Simulation summary

Within PET-OMat-S (machine-learned potential), platinum on the vanadium site in Co3V (Pm-3m) (1 in 8) is found to have a substitution energy E_sub of 1.39 eV.
The (100) surface of Al2PdTi3 (Cmmm) (3.8 Å film) was studied in HLE17, where its work function φ equals 4.28 eV.
Ba substituting for Sr in SrIrZn2 (R3m) (1 in 8) was studied in PBEsol (remark: doubtful), where its DOS within ~0.4 eV of EF equals 0.457 states/eV per atom.
Within HSE06, a neutral In-on-Ga antisite (next to 3 As and 1 P) in In2GaPAs2 (Pm) (24-atom cell, from the pure elements) (remark: doubtful: it includes the strain energy of another functional's geometry) is found to have a ΔEf of 0.12 eV.
Ni2RhHf (P4/mmm) was studied in PBEsol+DMFT, where its largest local d moment surviving at long times in the paramagnet equals 0.158 μ_B and its instantaneous d-shell moment (maximum over sites) equals 1.189 μ_B.
Within PBEsol, the (10-10) surface of Sc6RuGa2 (P-62m) (6.6 Å film) is found to have an E_surf of 1.43 J m-2.
Zn substituting for In (next to 2 Ir) in SrIrIn4 (Pmma) (1 in 16) was studied in optB88-vdW, where its DOS within ~0.4 eV of EF equals 0.365 states/eV per atom.
NiScP (Pnma) was studied in PET-OMat-S (machine-learned potential), where its V/N equals 14.0 Å^3/atom.
TaNb5As2P4 (P1) was studied in r2SCAN, where its unit-cell parameter a equals 3.374 Å, its unit-cell parameter b equals 3.374 Å and its c lattice constant equals 17.52 Å.
CdAg2GeSe3Te (Cm) was studied in HSE06, where its unit-cell parameter a equals 8.580 Å, its unit-cell parameter b equals 8.426 Å, its c lattice constant equals 7.494 Å, its volumetric mass density equals 5.672 g cm⁻³, its avg. NN distance rNN equals 2.515 Å and its average distance from Ag to its 4 nearest neighbors equals 2.688 Å.
Ta substituting for Zr in Zr4NbGa3 (I4/mcm) (12.5% Ta) was studied in OFR2, where its DOS within ~0.4 eV of EF equals 0.899 states/eV per atom.
RhCo3As4S4 (R3) was studied in HSE06, where its V/N equals 14.6 Å^3/atom.
Within r2SCAN, a neutral bromine-site vacancy (site 2 of 2) in SnCdNa2Br6 (R3) (30-atom cell, from the pure elements) is found to have a ΔEf of 3.21 eV.
Within PBEsol, K2LiRhH6 (Fm-3m) is found to have a Poisson's ratio from the Hill-averaged bulk and shear moduli of 0.257, a polycrystalline longitudinal sound velocity of 4.660 km s⁻¹, an isotropic aggregate VS of 2.666 km s⁻¹ and a ΘD (elastic) of 389.4 K.
Within r2SCAN, the (001) surface of CoRu5Sc6 (Immm) (13.4 Å film) is found to have a work function φ of 4.12 eV.
Within HSE06, LuLiS2 (R-3m) is found to have a shear modulus (VRH average) of 33.33 GPa, a modulus of elasticity (Hill average) of 82.63 GPa, a single-crystal elastic constant C11 of 127.3 GPa, a single-crystal elastic constant C12 of 32.21 GPa, a single-crystal elastic constant C13 of 21.67 GPa and a single-crystal elastic constant C33 of 83.00 GPa.